DFT results

According to r2SCAN ΔSCF, Sc on Hf's site next to a vacancy of O in monoclinic HfO2 (P21/c) (charge -1, on the O site with 4 Hf at 2.14 to 2.25 Å, atom: Hf with 6 O at 2.05 to 2.21 Å, 2.1 Å from the defect) (remark: such values missed their lab check, which had only other elements; the frozen core may make Hf's shifts 10 to 20% too large) has a change in hafnium 4f binding energy from its perfect-crystal value of -0.95 eV, a Hf 4f BE shift due to initial-state effects, relative to the perfect lattice of -0.52 eV and a final-state contribution to the Hf 4f core-level shift relative to the perfect crystal of -0.43 eV.